Simulation summary

formula  symmetry  system  theory  remark  result
hexagonal Nb2SiC  P63/mmc  -  rVV10  -  DOS within ~0.2 eV of EF 0.366 states/eV per atom
tetragonal platinum monoboride  I41/amd  -  DFT-PBEsol  -  DOS within ~0.2 eV of EF 0.512 states/eV per atom
Mo3Nb3Pt2  R32  -  LDA (VWN)  doubtful: the average over energy may be far from the value at the Fermi level itself, and can even change the other way  DOS within ~0.2 eV of EF 1.233 states/eV per atom
hexagonal Cu2SrMg  P63/mmc  -  DFT-HSE06  -  DOS within ~0.2 eV of EF 0.426 states/eV per atom
tetragonal In2Ni4Ir2BC  I4/mmm  -  DFT-r2SCAN  -  DOS within ~0.2 eV of EF 0.522 states/eV per atom
tetragonal Ga2ZnMgSr  I-4m2  at p = 2 GPa  vdW-DF3-opt1  -  DOS within ~0.2 eV of EF 0.411 states/eV per atom
orthorhombic TaHf3C4  Pmmm  -  DFT-r2SCAN  -  DOS within ~0.2 eV of EF 0.184 states/eV per atom; shear modulus (VRH average) 215.9 GPa; Hill-averaged Young's modulus 513.9 GPa; Poisson's ratio νH in the Hill approximation 0.190; polycrystalline P-wave velocity 6.546 km/s; polycrystalline shear wave velocity 4.050 km/s
cubic Mn2WSi  Fm-3m  -  DFT (LDA)  -  DOS within ~0.2 eV of EF 0.431 states/eV per atom; average band velocity magnitude at EF 2.273 10⁵ m/s; shear modulus (VRH average) 143.3 GPa; Hill-averaged Young's modulus 373.2 GPa; elastic stiffness c11 514.8 GPa; elastic stiffness c12 214.5 GPa